| Formula | Space group | Case | observed | Method | Remark | Energy of formation [eV] |
|---|---|---|---|---|---|---|
| HgZnS2 | R3m | neutral Hg vacancy, 28-atom cell, from the pure elements | - | SevenNet-l3i5 (machine-learned potential) | - | 1.6 |
| ZnSiN₂ | R3m, rhombohedral | Vac(N)[0] (next to 1 Si), 28-atom cell, chemical potentials of the pure elements | - | MACE-MPA-0 (machine-learned potential) | - | 1.3 |
| SnTiS₃Se | P3m1, trigonal | Vac(Ti)[0], 24-atom cell, chemical potentials of the pure elements | - | PBE+D3(BJ) | - | 7.1 |
| Hf₂GeSiO₈ | I-4, tetragonal | Oᵢ[0], 24-atom cell, chemical potentials of the pure elements | - | GGA-PBE | doubtful: it includes the strain energy of another functional's geometry | 2.9 |
| MoWSi₄ | Cmme, orthorhombic | Mo(W)[0], 36-atom cell, chemical potentials of the pure elements | - | GGA-PBE | doubtful: it includes the strain energy of another functional's geometry | -0.3 |
| NiCoSi₄ | R-3m, rhombohedral | Co(Ni)[0], 24-atom cell, chemical potentials of the pure elements | - | GGA-PBEsol | - | -0.3 |
| HfSSe | - | S(Se)[0] in a sheet, 36-atom cell, chemical potentials of the pure elements | - | PET-OMat-S (machine-learned potential) | - | -0.4 |
| TaNbO5 | C2/m | neutral Ta vacancy, 28-atom cell, from the pure elements | - | GGA-PBE | doubtful | 17.2 |
| TaTiTe₄ | P-3m1, trigonal | Vac(Te)[0] (next to 3 Ti), 24-atom cell, chemical potentials of the pure elements | - | PET-OMAD-S (machine-learned potential) | doubtful: it includes the strain energy of another functional's geometry | 2.4 |
| bcc Fe | - | Nᵢ[0], 32-atom cell, chemical potentials of the pure elements | - | r²SCAN | - | -0.1 |
| NiSbS | P2₁3, cubic | S(Sb)[0], 24-atom cell, chemical potentials of the pure elements | - | DFT-LDA | doubtful: it includes the strain energy of another functional's geometry | 0.5 |
| W3Mo5N8 | Pm | neutral W-on-Mo antisite (site 2 of 5), 32-atom cell, from the pure elements | - | DFT-LDA | - | 0.5 |
| Zn₄CdSe₅ | Cm, monoclinic | Vac(Se)[0] (site 4 of 5), 30-atom cell, chemical potentials of the pure elements | - | GGA-PBEsol | - | 3.6 |
| SnGeSTe | R3m, rhombohedral | Vac(Te)[0], 28-atom cell, chemical potentials of the pure elements | - | MACE-MPA-0 (machine-learned potential) | - | 1.1 |
| Sb4Se3Te3 | P-1 | neutral Sb interstitial, 30-atom cell, from the pure elements | - | r2SCAN+D3(BJ) | doubtful: it includes the strain energy of another functional's geometry | 2.0 |
| CuSr₂O₃ | Immm, orthorhombic | Vac(O)[0] (next to 1 Cu), 30-atom cell, chemical potentials of the pure elements | - | GGA-PBE | - | 3.6 |
| Cu₈PdMg₃ | P-4m2, tetragonal | Vac(Mg)[0] (next to 12 Cu, 2 Mg and 2 Pd), 24-atom cell, chemical potentials of the pure elements | - | GGA-PBEsol | - | 2.3 |
| inverse spinel TiMg₂O₄ | Imma, orthorhombic | Mg(Ti)[0], 28-atom cell, chemical potentials of the pure elements | - | SevenNet-l3i5 (machine-learned potential) | - | 6.2 |
| α-Sn | Fd-3m, cubic | Vac(Sn)[0], 32-atom cell, chemical potentials of the pure elements | Sn (I41/amd): vacancy formation energy = 0.51 eV (single-vacancy assignment uncertain) | GGA-PBE | - | 1.9 |
| W₂Ta₂CN₃ | Cmm2, orthorhombic | Vac(N)[0] (next to 4 Ta and 2 W), 32-atom cell, chemical potentials of the pure elements | - | MACE-MPA-0 (machine-learned potential) | - | 2.4 |
| rocksalt PbSe | Fm-3m, cubic | Vac(Pb)[0], 32-atom supercell, Pb-rich conditions | - | GGA-PBE | - | 2.4 |
| LaSi2TaO8 | I-4m2 | neutral Si vacancy (site 2 of 2), 48-atom cell, from the pure elements | - | vdW-DF-cx | doubtful: it includes the strain energy of another functional's geometry | 8.1 |
| MgZn3O4 | P3m1 | neutral Mg vacancy (site 2 of 2), 48-atom cell, from the pure elements | - | GGA-PBEsol | - | 8.5 |
| W4S5Se3 | P3m1 | neutral S vacancy (site 1 of 5), 36-atom cell, from the pure elements | - | PET-OMat-S (machine-learned potential) | doubtful: it includes the strain energy of another functional's geometry | 3.1 |